Computed values

Q: What does rev-vdW-DF2 give for ring-closed CH(CH₂CH₃)CH₂CH₂CH₂CH₂ adsorbed on the aluminum-terminated (10-11) face of Ni₂Al₃?
A: The zero-point energy change on adsorption is -0.03 eV, the net Bader charge on the adsorbate is -0.14 e, the work function change on adsorption (one adsorbate per 1.21 nm²) is -0.34 eV and the highest harmonic wavenumber of the adsorbate is 3009 cm-1.